Calculated properties

Task: estimate the r2SCAN+rVV10 result for NaAl3(N3)N3 (space group Pmn21).
Answer: modulus of rigidity (G) 54 GPa and E 136 GPa